Computed values

Task: estimate the EAM (force field) result for TaAg3 (Pm-3m) (-1.5% uniaxial strain along [111]).
Answer: energy relative to the unstrained cell 2.053 meV/atom and uniaxial stress, positive in tension -2.601 GPa